compound; space group; case; theory; remark; result
BiScO3 (bismuth scandium oxide); R3c; Zr_Sc defect; r2SCAN with HSE06 band edges; further charges may be stable; "trap level Et − Ev (-/+) 3.59 eV; trap depth Ec − Et (-/+) 0.70 eV"
BiGeTe3; P-31m; As on Te's site; HSE; -; "trap level Et − Ev (-/0) 0.01 eV; trap depth Ec − Et (-/0) 0.74 eV"
HfS2; Fd-3m; S vacancy; DD-RSH-CAM; further charges may be stable; "trap level Et − Ev (+/2+) 1.65 eV; trap depth Ec − Et (+/2+) 0.02 eV; trap level Et − Ev (0/+) 1.67 eV; trap depth Ec − Et (0/+) 0.00 eV"
Sb8Se3S9; P-1; Te_Sb defect, 2i position, fractional coordinates 0.05, 0.47, 0.35; r2SCAN+rVV10 with HSE06 band edges; -; "trap level Et − Ev (-/+) 0.95 eV; trap depth Ec − Et (-/+) 0.73 eV"